First-principles data

r2SCAN ΔSCF on HSE06 geometries gives a Si atom (bonded to 3 Si at 2.33 to 2.34 Å and 1 Ge at 2.39 Å; 2.9 Å from the defect's centre; 7.8 Å into the Si0.75Ge0.25 from the interface) at interstitial H (charge +1; 8.1 Å into the Si0.75Ge0.25 from the interface) in a stack of SiO2 on Si0.75Ge0.25(001) biaxially strained to the Si lattice constant (remark: atoms' shifts narrowly missed their lab check; one small model of the interface; the alloy is an ordered stand-in; the frozen core made Si's shifts 12% too large in test molecules) a Si 2p XPS peak shift towards higher binding energy from the mean peak position inside defect-free Si0.75Ge0.25 of 0.30 eV.